Calculated properties

LiErS2 in R-3m; PBEsol; lattice constant a: 3.855 Å; lattice constant c: 17.91 Å; density: 5.149 g/cm³; mean distance to the nearest neighbour: 2.678 Å; mean distance from Er to its 6 nearest neighbours: 2.685 Å [observed: a = 3.875, c = 18.63 Å (α-NaFeO2 type, X-ray diffraction)]